Computed values

Calculations on a thin film exposing the (101) face of SrNi4Sn2 (about 8 Å thick, with Pt for the outermost Ni) with HSE06 yield a DOS within ~0.2 eV of EF of 0.419 states/eV per atom. Calculations on PdNi2B(001) surface (No. 63) (6.6 Å film) with optB88-vdW yield a DOS within ~0.2 eV of EF of 0.649 states/eV per atom. With PBEsol, we obtain for the (110) surface of Mg5Ni (P4/mmm) (4.4 Å film) a DOS within ~0.2 eV of EF of 0.602 states/eV per atom. With PBEsol, we obtain for the (010) surface of WInO4 (Cmmm) (7.0 Å film) a DOS within ~0.2 eV of EF of 0.622 states/eV per atom. With N12, we obtain for MoIr3(10-10) surface (No. 194) (14.2 Å film) a DOS within ~0.2 eV of EF of 0.809 states/eV per atom. With HSE06, we obtain for Mg2Sc2Pt3 (R-3m) a DOS within ~0.2 eV of EF of 0.470 states/eV per atom. Calculations on the (11-20) surface of Sc4Ag2CuAl (R-3m) (7.1 Å film) with r2SCAN yield a DOS within ~0.2 eV of EF of 0.869 states/eV per atom. With r2SCAN+D3(BJ)-ATM, we obtain for Pt5PdCu6(001) surface (No. 10) (13.0 Å film) a DOS within ~0.2 eV of EF of 0.817 states/eV per atom.